Calculated properties

## amorphous InGaZnO4 of low density (5.53 g/cm³), O atom (of a hydroxyl; neighbours Ga at 1.87 Å (which has 4 O), In at 2.22 Å (6 O); H at 0.980 Å; 0.98 Å from the defect) at interstitial H (charge +1; as a hydroxyl; nearest metals Ga at 2.4 Å, In at 2.7 Å, Ga at 2.8 Å, Zn at 2.9 Å and Ga at 2.9 Å), 1 eV broadening, energy scale calibrated to ZnO's measured peak
LAK with a full core hole on r2SCAN geometries results
remark: such values missed their lab check; a learned potential made the glass
onset of the O K-edge absorption (where the cross-section reaches 0.25 Mb): 534.12 eV
centroid of the O K-edge absorption (over 528 to 548 eV): 539.40 eV
peak energy of the O K-edge absorption (the only peak): 537.5 eV